compound, case, method, remark, result
"amorphous mixed oxide of indium, gallium and zinc in the atomic proportions 1:4:1", "In atom (neighbours O at 2.07, 2.10, 2.12, 2.13 and 2.14 Å; nearest metal Ga at 3.30 Å; 3.12 Å from the defect) at an O vacancy with one H 2.2 Å away (charge 0; as H on metal; the missing O was bonded to 3 Ga; the metals nearest to the vacant site are Ga at 1.6 Å, Ga at 1.7 Å, Ga at 2.4 Å, Ga at 3.7 Å and Ga at 3.7 Å)", r2SCAN, a learned potential made the glass; this form is never the stable one in HSE06, net s spin on the atom (in its PAW sphere) -0.001 electrons; net p spin on the atom (in its PAW sphere) 0.000 electrons; net d spin on the atom (in its PAW sphere) 0.001 electrons
"amorphous mixed oxide of indium, gallium and zinc in the atomic proportions 4:2:3", "Zn atom (neighbours O at 1.91, 1.97, 1.99 and 2.00 Å; nearest metal Ga at 2.97 Å; 3.87 Å from the defect) at an O vacancy holding one H (charge 0; as H on metal; the missing O was bonded to 1 In, 1 Ga and 1 Zn; nearest metals Ga at 2.1 Å, Zn at 2.2 Å, In at 2.5 Å, Zn at 3.0 Å and Zn at 3.5 Å)", LAK on r2SCAN geometries, a learned potential made the glass; it may ionize in a larger cell; this form is never the stable one in HSE06, net s spin on the atom (in its PAW sphere) 0.003 electrons; net p spin on the atom (in its PAW sphere) 0.004 electrons; net d spin on the atom (in its PAW sphere) 0.002 electrons
low-density amorphous InGaZnO₄ (4.75 g/cm³), "In atom (neighbours O at 2.10, 2.12, 2.13, 2.16 and 2.18 Å; nearest metal In at 2.91 Å; 6.88 Å from the defect) at interstitial H (charge 0; as a hydroxyl; nearest metals Ga at 2.4 Å, Zn at 2.6 Å, In at 2.7 Å, Ga at 3.2 Å and Zn at 3.2 Å)", LAK on r2SCAN geometries, a learned potential made the glass; it may ionize in a larger cell, net s spin on the atom (in its PAW sphere) 0.003 electrons; net p spin on the atom (in its PAW sphere) 0.001 electrons; net d spin on the atom (in its PAW sphere) 0.000 electrons
amorphous In-Ga oxide (In:Ga = 1:2), "Ga atom (neighbours O at 1.83, 1.83 and 1.91 Å; nearest metal Ga at 2.68 Å; 4.28 Å from the defect) with the most spin in its sphere at an O vacancy holding one H (charge 0; as H on metal; the missing O was bonded to 4 Ga; nearest metals Ga at 1.7 Å, Ga at 2.0 Å, Ga at 2.1 Å, Ga at 2.1 Å and Ga at 3.3 Å)", r2SCAN, a learned potential made the glass; this form is never the stable one in HSE06, net s spin on the atom (in its PAW sphere) 0.080 electrons; net p spin on the atom (in its PAW sphere) 0.096 electrons; net d spin on the atom (in its PAW sphere) 0.017 electrons
amorphous Ga-Zn-O with Ga:Zn = 2:1, "Ga atom (neighbours O at 1.86, 1.87 and 1.87 Å; nearest metal Ga at 2.75 Å; 1.97 Å from the defect) with the most spin in its sphere at an O vacancy holding one H (charge 0; as H on metal; the missing O was bonded to 3 Ga; nearest metals Ga at 1.7 Å, Ga at 2.0 Å, Ga at 2.0 Å, Zn at 3.5 Å and Ga at 3.5 Å)", HSE06 on r2SCAN geometries, a learned potential made the glass; this form is never the stable one in HSE06, net s spin on the atom (in its PAW sphere) 0.113 electrons; net p spin on the atom (in its PAW sphere) 0.099 electrons; net d spin on the atom (in its PAW sphere) 0.008 electrons
amorphous Ga-Zn-O with Ga:Zn = 5:1, "O atom (neighbours Ga at 1.81 Å (which has 4 O), Ga at 1.87 Å (3 O), Ga at 2.12 Å (5 O); 3.41 Å from the defect) at an O vacancy holding one H (charge 0; as H on metal; the missing O was bonded to 2 Ga and 2 Zn; nearest metals Zn at 1.8 Å, Ga at 1.9 Å, Ga at 2.0 Å, Zn at 2.2 Å and Ga at 3.3 Å)", r2SCAN, a learned potential made the glass; it may ionize in a larger cell; this form is never the stable one in HSE06, net s spin on the atom (in its PAW sphere) 0.010 electrons; net p spin on the atom (in its PAW sphere) 0.038 electrons
"amorphous mixed oxide of indium, gallium and zinc in the atomic proportions 4:1:1", "O atom (neighbours In at 2.11 Å (which has 5 O), In at 2.11 Å (4 O), In at 2.13 Å (6 O), Zn at 2.23 Å (3 O); 2.64 Å from the defect) at an O vacancy with one H 2.9 Å away (charge 0; as H on metal; the missing O was bonded to 3 In and 1 Zn; the metals nearest to the vacant site are In at 2.1 Å, In at 2.2 Å, Zn at 2.3 Å, In at 2.3 Å and In at 3.6 Å)", LAK on r2SCAN geometries, a learned potential made the glass; it may ionize in a larger cell; this form is never the stable one in HSE06, net s spin on the atom (in its PAW sphere) 0.009 electrons; net p spin on the atom (in its PAW sphere) 0.041 electrons
"amorphous mixed oxide of indium, gallium and zinc in the atomic proportions 1:3:2", "O atom (neighbours Ga at 1.86 Å (which has 3 O), Ga at 1.88 Å (4 O), Zn at 1.96 Å (4 O); 2.74 Å from the defect) at an O vacancy with one H 3.6 Å away (charge 0; as H on metal; the missing O was bonded to 1 Ga and 3 Zn; the metals nearest to the vacant site are Zn at 1.4 Å, Ga at 1.8 Å, Ga at 3.2 Å, Zn at 3.4 Å and Ga at 3.6 Å)", r2SCAN, a learned potential made the glass; this form is never the stable one in HSE06, net s spin on the atom (in its PAW sphere) 0.006 electrons; net p spin on the atom (in its PAW sphere) 0.051 electrons
amorphous Ga-Zn-O with Ga:Zn = 1:2, "O atom (neighbours Ga at 1.88 Å (which has 4 O), Zn at 2.01 Å (3 O), Zn at 2.06 Å (4 O), Zn at 2.10 Å (4 O); 2.31 Å from the defect) at an O vacancy holding one H (charge 0; as H on metal; the missing O was bonded to 2 Ga and 1 Zn; nearest metals Zn at 1.6 Å, Ga at 2.0 Å, Ga at 2.6 Å, Ga at 3.2 Å and Zn at 3.2 Å)", LAK on r2SCAN geometries, a learned potential made the glass; it may ionize in a larger cell; this form is never the stable one in HSE06, net s spin on the atom (in its PAW sphere) 0.008 electrons; net p spin on the atom (in its PAW sphere) 0.068 electrons
"amorphous mixed oxide of indium, gallium and zinc in the atomic proportions 2:3:1", "H atom (neighbours Ga at 1.67 Å (which has 4 O); nearest O at 2.43 and 2.56 Å) at an O vacancy holding one H (charge 0; as H on metal; the missing O was bonded to 1 In, 2 Ga and 1 Zn; nearest metals Ga at 1.9 Å, Zn at 2.1 Å, Ga at 2.5 Å, In at 2.7 Å and Ga at 3.3 Å)", LAK on r2SCAN geometries, a learned potential made the glass; it may ionize in a larger cell; this form is never the stable one in HSE06, net s spin on the atom (in its PAW sphere) 0.006 electrons
"amorphous mixed oxide of indium, gallium and zinc in the atomic proportions 1:1:2", "In atom (neighbours O at 2.09, 2.09, 2.28 and 2.34 Å; nearest metal Zn at 3.00 Å; 1.6 Å from the defect) with the most spin in its sphere at an O vacancy with one H 4.7 Å away (charge 0; as H on metal; the missing O was bonded to 1 In and 2 Zn; the metals nearest to the vacant site are In at 1.6 Å, Zn at 2.2 Å, Zn at 2.4 Å, Zn at 3.1 Å and Ga at 3.4 Å)", HSE06 on r2SCAN geometries, a learned potential made the glass; it may ionize in a larger cell; this form is never the stable one in HSE06, net s spin on the atom (in its PAW sphere) 0.127 electrons; net p spin on the atom (in its PAW sphere) 0.068 electrons; net d spin on the atom (in its PAW sphere) 0.011 electrons
"amorphous mixed oxide of indium, gallium and zinc in the atomic proportions 2:1:3", "Zn atom (neighbours O at 1.95 and 2.05 Å; nearest metal Zn at 2.89 Å; 1.87 Å from the defect) with the most spin in its sphere at an O vacancy holding one H (charge 0; as H on metal; the missing O was bonded to 1 In and 2 Zn; nearest metals Zn at 1.9 Å, In at 2.2 Å, Zn at 2.2 Å, In at 2.8 Å and Zn at 3.1 Å)", HSE06 on r2SCAN geometries, a learned potential made the glass; it may ionize in a larger cell; this form is never the stable one in HSE06, net s spin on the atom (in its PAW sphere) 0.173 electrons; net p spin on the atom (in its PAW sphere) 0.061 electrons; net d spin on the atom (in its PAW sphere) -0.002 electrons
amorphous Ga-Zn-O with Ga:Zn = 1:5, "Ga atom (neighbours O at 1.90, 1.91, 1.92, 1.94 and 2.16 Å; nearest metal Zn at 2.75 Å; 4.41 Å from the defect) at an O vacancy (charge +1; the missing O was bonded to 1 Ga and 3 Zn; nearest metals Ga at 1.7 Å, Zn at 2.0 Å, Zn at 2.6 Å, Zn at 2.8 Å and Ga at 3.2 Å)", LAK on r2SCAN geometries, a learned potential made the glass; this form is never the stable one in HSE06, net s spin on the atom (in its PAW sphere) 0.001 electrons; net p spin on the atom (in its PAW sphere) 0.002 electrons; net d spin on the atom (in its PAW sphere) 0.001 electrons
amorphous In-Ga-Zn oxide (In:Ga:Zn = 1:1:4), "O atom (neighbours Ga at 1.85 Å (which has 4 O), Zn at 1.94 Å (4 O), In at 2.05 Å (2 O); 3.57 Å from the defect) at an O vacancy holding one H (charge 0; as H on metal; the missing O was bonded to 1 In and 2 Zn; nearest metals Zn at 1.8 Å, Zn at 1.9 Å, In at 2.5 Å, Zn at 2.8 Å and In at 3.0 Å)", r2SCAN, a learned potential made the glass; this form is never the stable one in HSE06, net s spin on the atom (in its PAW sphere) 0.005 electrons; net p spin on the atom (in its PAW sphere) 0.098 electrons
amorphous In-Ga-Zn oxide (In:Ga:Zn = 3:2:1), "O atom (neighbours Ga at 1.94 Å (which has 5 O), Ga at 1.96 Å (4 O), In at 2.20 Å (4 O), In at 2.54 Å (6 O); 2.74 Å from the defect) at an O vacancy with one H 2.8 Å away (charge 0; as H on metal; the missing O was bonded to 1 In, 1 Ga and 2 Zn; the metals nearest to the vacant site are Ga at 2.0 Å, In at 2.0 Å, Zn at 2.2 Å, Zn at 2.5 Å and In at 3.6 Å)", HSE06 on r2SCAN geometries, a learned potential made the glass; it may ionize in a larger cell; this form is never the stable one in HSE06, net s spin on the atom (in its PAW sphere) 0.014 electrons; net p spin on the atom (in its PAW sphere) 0.084 electrons
amorphous In-Ga-O with In:Ga = 1:1, "O atom (neighbours Ga at 1.83 Å (which has 3 O), In at 2.10 Å (6 O), In at 2.45 Å (6 O); 2.99 Å from the defect) at an O vacancy (charge +1; the missing O was bonded to 1 In and 2 Ga; nearest metals Ga at 1.6 Å, In at 2.1 Å, Ga at 2.8 Å, In at 3.4 Å and Ga at 3.5 Å)", HSE06 on r2SCAN geometries, a learned potential made the glass, net s spin on the atom (in its PAW sphere) 0.004 electrons; net p spin on the atom (in its PAW sphere) 0.078 electrons